HSE run on zinc-blende GaAs (F-43m), Si on As's site next to a vacancy of As, net spin 0 μB at charge +2 and 1 μB at charge +1 (remark: one charge is never the lowest (negative U); other motions may carry the capture; such barriers missed their lab check, and real ones can be far lower) finished: Marcus-theory energy barrier to electron capture, initial charge +2 = 0.11 eV
DD-r2SCAN run on 4H-SiC, Si vacancy defect adjacent to As on the Si site, Si(k) and Si(k) sites, total magnetization 2 μ_B (q = -1) and 1 μ_B (q = -2) (remark: the spin is unsure; such barriers missed their lab check, and real ones can be far lower) finished: Marcus-theory energy barrier to electron capture, initial charge -1 = 0.28 eV